{"formula": "gas-phase dissociative ionization e⁻ + SbH2(OMe) → SbH2⁺ + OCH3 + 2 e⁻", "xc": "r²SCAN-D4//ωB97X-D3(BJ)", "remark": "not checked against measurements", "thermodynamic threshold energy at 0 K [eV]": 11.38}
{"formula": "O2 on θ-TaN(0001) carrying a complete NH overlayer in the lattice sites of the next N layer", "case": "coverage 1.12 per nm², intact", "xc": "rev-vdW-DF2", "remark": "not checked against measurements; an idealized termination", "adsorbate binding energy Eb (more negative = stronger binding) [eV]": -0.40}
{"formula": "RhAl", "sg": "Pm-3m", "case": "randomly placed interstitial O atoms, 6.1 per 100 lattice sites", "xc": "DFT-PBEsol", "density of states at the Fermi level [states/(eV atom)]": 0.25}
{"formula": "gas-phase dissociation Si(O)HMe → Si(O)Me + H", "xc": "PBE0-D3(BJ)//ωB97X-D3(BJ)", "remark": "not checked against measurements", "bond strength (BDE, 0 K) [eV]": 3.41}
{"formula": "atomic O adlayer on Si-terminated TaSi2(10-12)", "case": "1.53 nm² cell", "xc": "rev-vdW-DF2", "remark": "the surface itself rearranges; lies above a mixture of thinner and denser layers in rev-vdW-DF2", "φ (coverage 11.8 nm⁻²) [eV]": 5.51, "average Bader charge per adsorbate at a coverage of 11.8 nm⁻² [e]": -1.52, "φ (coverage 18.3 nm⁻²) [eV]": 5.55, "average Bader charge per adsorbate at a coverage of 18.3 nm⁻² [e]": -1.53}
{"formula": "clean molybdenum (110) surface", "case": "MoCl5 adsorbed on a full inhibitor layer of pentanenitrile (bound by BuCN → C5H8N* + ½ H2; 2.6 per nm²), less one molecule per cell,, 1.54 nm² cell", "xc": "transition-state theory on optB88-vdW//r²SCAN+rVV10", "remark": "not checked against measurements; with estimated vibrations", "Arrhenius activation energy Ea,des for desorption of the intact molecule, T = 400 °C [eV]": 5.32, "log10 of the rate coefficient for molecular desorption in s⁻¹ at 250 °C": -33.3, "log10 of the rate coefficient for molecular desorption in s⁻¹ at 400 °C": -21.8, "log10 of the rate coefficient for molecular desorption in s⁻¹ at 550 °C": -14.5}
{"formula": "In-Ga-Zn oxide (amorphous, 2:2:1 metal atomic ratio)", "case": "14 Zn atoms, defect-free, quenched sample 2", "xc": "DFT-r2SCAN", "remark": "such values missed their lab check; a learned potential made the glass", "mean absolute ⁶⁷Zn quadrupolar coupling constant C_Q over all sites [MHz]": 19.4, "site-averaged magnitude of the ⁶⁷Zn NMR quadrupolar coupling C_Q (11 sites with 4 O in the first coordination shell) [MHz]": 21.3, "site-averaged magnitude of the ⁶⁷Zn NMR quadrupolar coupling C_Q (3 sites with 5 O in the first coordination shell) [MHz]": 12.7}
{"formula": "glassy InGaZnO4", "case": "Zn atom (bonded to 4 O; 3.88 Å from the defect) at an O vacancy (charge +2; the missing O was bonded to 3 In; nearest metals In at 2.1 Å, In at 2.2 Å, In at 2.2 Å, Zn at 3.0 Å and In at 3.2 Å)", "xc": "DFT-r2SCAN", "remark": "not checked against measurements; a learned potential made the glass; without the cell's charged background, about 0.2 eV higher per unit of positive charge; with the core hole its sign may differ", "initial-state Zn 1s core-level shift (CLS) from the mean Zn binding energy in the defect-free film [eV]": 0.42, "Zn 1s binding energy shift in the initial-state approximation, relative to the same atom without the defect [eV]": -0.07}
{"formula": "Co(CH3C(O)CHC(CH2)O)(acac)2 adsorbed on Si-terminated CoSi2(111)", "case": "acac: acetylacetonate", "xc": "rev-vdW-DF2", "remark": "some starts fell apart, so it may be short-lived", "q_Bader(ads) [e]": -2.10, "work function change upon adsorption at one adsorbate per 1.49 nm² [eV]": -1.74, "highest-frequency harmonic mode of the adsorbate [cm⁻¹]": 3104}
{"formula": "decomposition of surface-bound CH2CHCH to surface-bound CH2CHC and hydrogen adatom on Rh(111)", "xc": "optB88-vdW//rev-vdW-DF2", "remark": "the same calculation in rev-vdW-DF2 missed its lab check", "activation energy from the adsorbed reactant [eV]": 0.40}
{"formula": "surface decomposition of SiHI3* to SiHI2* + I* on the Si termination of NbSi2(10-12)", "xc": "harmonic transition-state theory on rev-vdW-DF2", "remark": "this method missed its lab check on barriers; an adsorbate has partly split; the barrier may be too low, as DFT didn't follow the whole path", "200 °C forward rate constant, log10(k/s⁻¹)": 12.0, "300 °C forward rate constant, log10(k/s⁻¹)": 12.1, "400 °C forward rate constant, log10(k/s⁻¹)": 12.1}
{"formula": "a-Si3N4 with 4.3 NH2/nm² and 4.3 NH/nm²", "case": "reaction [C6H4N3]* + Ru(EtCp)2 → EtCp* + [C6H4N3]Ru(EtCp) (Ru(EtCp)2 = bis(ethylcyclopentadienyl)ruthenium) at a full inhibitor layer of benzotriazole (bound by benzotriazole + NH2* → C6H4N3* + NH3; 3.4 per nm²), 1.16 nm² cell, gas at 10 Pa", "xc": "transition-state theory on HSE06-D3(BJ)//r²SCAN+rVV10", "remark": "not checked against measurements; from a constrained structure, not a true saddle; its edge-sharing tetrahedra may be unusually reactive; one patch of a glass that a learned potential made; the final products' energy is unknown; the slab has a lower form; with estimated vibrations", "log10(net TOF / s⁻¹) at 150 °C, without competing reactions": -103.9, "log10(net TOF / s⁻¹) at 250 °C, without competing reactions": -84.3, "log10(net TOF / s⁻¹) at 350 °C, without competing reactions": -71.0}